Computed values

Cu2Ni3Mo2O10 (space group R-3m), (0001) surface, on: cation; r2SCAN+U (remark: with the H2O split); adsorption energy of H2O on a metal or metalloid ion: -1.59 eV; adsorption energy of H2O on a metal or metalloid ion less that of NH3: 0.37 eV
NiTi7O16 (space group P21/m), (20-1) surface, on: cation; r2SCAN+U; adsorption energy of H2O on a metal or metalloid ion: -1.05 eV
Ca2Ti5O9 (space group Pmm2), (010) surface; r2SCAN+U (remark: with the H2O split); adsorption energy of H2O on a metal or metalloid ion: -1.89 eV; adsorption energy of CO on a metal or metalloid ion less that of H2O: 1.42 eV
ordered Zr$_{0.0625}$Ti$_{0.9375}$O$_2$(100) slab (space group I-4m2), on: cation; r2SCAN meta-GGA; adsorption energy of H2O on a metal or metalloid ion: -0.82 eV; adsorption energy of NH3 on a metal or metalloid ion: -1.11 eV; adsorption energy of H2O on a metal or metalloid ion less that of NH3: 0.29 eV
ZrPtCe$_3$O$_9$(133) slab (space group Fmmm); r2SCAN meta-GGA (remark: with the H2O split); adsorption energy of H2O on a metal or metalloid ion: -1.71 eV; adsorption energy of H2O on a metal or metalloid ion less that of NH3: 0.61 eV
hexagonal TiZnO$_3$(0001) slab, on: cation; r2SCAN+U; adsorption energy of H2O on a metal or metalloid ion: -0.82 eV; adsorption energy of NH3 on a metal or metalloid ion: -1.10 eV; adsorption energy of H2O on a metal or metalloid ion less that of NH3: 0.27 eV
Mo$_3$V$_2$O$_{12}$(100) slab (space group Pbcn), on: cation; r2SCAN+U; adsorption energy of H2O on a metal or metalloid ion: -1.03 eV; adsorption energy of NH3 on a metal or metalloid ion: -1.44 eV; adsorption energy of H2O on a metal or metalloid ion less that of NH3: 0.41 eV
MoPtO$_4$(112) slab (space group I-4), on: cation; r2SCAN+U; adsorption energy of H2O on a metal or metalloid ion: -1.86 eV; adsorption energy of NH3 on a metal or metalloid ion: -2.68 eV; adsorption energy of H2O on a metal or metalloid ion less that of NH3: 0.82 eV
Ti$_3$MnO$_8$(112) slab (space group P-4m2), on: cation; r2SCAN meta-GGA; adsorption energy of H2O on a metal or metalloid ion: -1.31 eV; adsorption energy of NH3 on a metal or metalloid ion: -1.64 eV; adsorption energy of H2O on a metal or metalloid ion less that of NH3: 0.33 eV
CoGa$_5$B$_6$O$_{18}$(122) slab (space group P-1), on: cation; r2SCAN meta-GGA; adsorption energy of H2O on a metal or metalloid ion: -1.67 eV; adsorption energy of NH3 on a metal or metalloid ion: -2.23 eV; adsorption energy of H2O on a metal or metalloid ion less that of NH3: 0.56 eV
Ta$_2$O$_5$(110) slab (space group I4/mmm), on: cation; r2SCAN meta-GGA; adsorption energy of H2O on a metal or metalloid ion: -0.74 eV; adsorption energy of NH3 on a metal or metalloid ion: -0.98 eV; adsorption energy of H2O on a metal or metalloid ion less that of NH3: 0.24 eV
W$_2$IrGaY$_2$O$_{12}$(010) slab (space group Pc), on: cation; r2SCAN meta-GGA (remark: with the H2O split); adsorption energy of H2O on a metal or metalloid ion: -1.79 eV; adsorption energy of H2O on a metal or metalloid ion less that of NH3: 0.02 eV
V$_4$O$_9$(100) slab (space group C2/c), on: cation; r2SCAN+U (remark: with the H2O split); adsorption energy of H2O on a metal or metalloid ion: -1.45 eV; adsorption energy of H2O on a metal or metalloid ion less that of NH3: 0.20 eV
orthorhombic AuWSbO6(010) surface (space group C222_1), on: cation; r2SCAN+U; adsorption energy of H2O on a metal or metalloid ion: -0.89 eV; adsorption energy of NH3 on a metal or metalloid ion: -1.59 eV; adsorption energy of H2O on a metal or metalloid ion less that of NH3: 0.70 eV
Nb$_2$SrO$_6$(100) slab (space group Amm2), on: cation; r2SCAN meta-GGA; adsorption energy of H2O on a metal or metalloid ion: -1.54 eV; adsorption energy of NH3 on a metal or metalloid ion: -1.75 eV; adsorption energy of H2O on a metal or metalloid ion less that of NH3: 0.21 eV
Mo$_2$CrCuO$_8$(001) slab (space group P-1), on: cation; r2SCAN+U; adsorption energy of H2O on a metal or metalloid ion: -1.06 eV; adsorption energy of NH3 on a metal or metalloid ion: -1.54 eV; adsorption energy of H2O on a metal or metalloid ion less that of NH3: 0.48 eV
PrGeBO$_5$(21-30) slab (space group P3$_1$); r2SCAN meta-GGA; adsorption energy of H2O on a metal or metalloid ion: -2.11 eV; adsorption energy of NH3 on a metal or metalloid ion: -1.60 eV; adsorption energy of H2O on a metal or metalloid ion less that of NH3: -0.50 eV
TiO2-II (space group Pbcn), (010) surface, on: cation; r2SCAN meta-GGA; adsorption energy of H2O on a metal or metalloid ion: -1.13 eV; adsorption energy of NH3 on a metal or metalloid ion: -1.21 eV; adsorption energy of H2O on a metal or metalloid ion less that of NH3: 0.08 eV
Cr$_2$NiO$_7$(100) slab (space group P-1), on: cation; r2SCAN+U; adsorption energy of H2O on a metal or metalloid ion: -0.98 eV; adsorption energy of NH3 on a metal or metalloid ion: -1.38 eV; adsorption energy of H2O on a metal or metalloid ion less that of NH3: 0.40 eV
Rh$_2$Ni$_{17}$O$_{20}$(213) slab (space group P-1), on: cation; r2SCAN+U; adsorption energy of H2O on a metal or metalloid ion: -1.25 eV; adsorption energy of NH3 on a metal or metalloid ion: -1.70 eV
ordered Hf$_{0.5}$Ti$_{0.5}$O$_2$(100) slab (space group Pca2$_1$); r2SCAN meta-GGA (remark: with the H2O split); adsorption energy of H2O on a metal or metalloid ion: -1.88 eV; adsorption energy of H2O on a metal or metalloid ion less that of NH3: -0.27 eV
Mo$_3$Ca$_2$O$_8$(001) slab (space group P-1); r2SCAN+U; adsorption energy of H2O on a metal or metalloid ion: -1.12 eV; adsorption energy of CO on a metal or metalloid ion: -0.36 eV; adsorption energy of CO on a metal or metalloid ion less that of H2O: 0.76 eV
Dy$_5$MoB$_6$O$_{18}$(0001) slab (space group P-3), on: cation; r2SCAN meta-GGA (remark: with the H2O split); adsorption energy of H2O on a metal or metalloid ion: -1.44 eV; adsorption energy of H2O on a metal or metalloid ion less that of NH3: -0.17 eV
Mo$_3$Cr$_2$O$_{12}$(01-12) slab (space group R-3), on: cation; r2SCAN+U; adsorption energy of H2O on a metal or metalloid ion: -1.49 eV; adsorption energy of NH3 on a metal or metalloid ion: -1.84 eV; adsorption energy of H2O on a metal or metalloid ion less that of NH3: 0.35 eV
HfPt$_2$Ce$_8$O$_{20}$(510) slab (space group C2), on: cation; r2SCAN+U (remark: with the H2O split); adsorption energy of H2O on a metal or metalloid ion: -1.83 eV; adsorption energy of H2O on a metal or metalloid ion less that of NH3: 0.48 eV
NiSrSi$_2$O$_6$(110) slab (space group C2/c), on: cation; r2SCAN+U (remark: with the H2O split); adsorption energy of H2O on a metal or metalloid ion: -1.80 eV; adsorption energy of CO on a metal or metalloid ion less that of H2O: 1.44 eV
Bi4ZnW3O16 (space group Ccc2), (010) surface, on: cation; r2SCAN meta-GGA; adsorption energy of H2O on a metal or metalloid ion: -1.76 eV; adsorption energy of NH3 on a metal or metalloid ion: -1.86 eV; adsorption energy of H2O on a metal or metalloid ion less that of NH3: 0.10 eV
VO (space group Pmmn), (010) surface, on: cation; r2SCAN+U; adsorption energy of H2O on a metal or metalloid ion: -0.71 eV; adsorption energy of NH3 on a metal or metalloid ion: -0.80 eV; adsorption energy of H2O on a metal or metalloid ion less that of NH3: 0.09 eV
Ti$_2$PtMgLi$_2$O$_8$(001) slab (space group P4$_3$2$_1$2), on: cation; r2SCAN meta-GGA (remark: with the H2O split); adsorption energy of H2O on a metal or metalloid ion: -1.45 eV; adsorption energy of H2O on a metal or metalloid ion less that of NH3: 0.48 eV
NbTiAgO$_5$(001) slab (space group P2$_1$/m), on: cation; r2SCAN meta-GGA; adsorption energy of H2O on a metal or metalloid ion: -0.95 eV; adsorption energy of NH3 on a metal or metalloid ion: -1.36 eV; adsorption energy of H2O on a metal or metalloid ion less that of NH3: 0.41 eV
Nb$_{15}$CuBa$_{10}$K$_4$O$_{50}$(001) slab (space group P2/m), on: cation; r2SCAN meta-GGA; adsorption energy of H2O on a metal or metalloid ion: -0.70 eV; adsorption energy of NH3 on a metal or metalloid ion: -1.27 eV; adsorption energy of H2O on a metal or metalloid ion less that of NH3: 0.56 eV
VGaO$_3$(0001) slab (space group P6$_3$/mmc); r2SCAN+U (remark: with the H2O split); adsorption energy of H2O on a metal or metalloid ion: -1.54 eV; adsorption energy of H2O on a metal or metalloid ion less that of NH3: 0.14 eV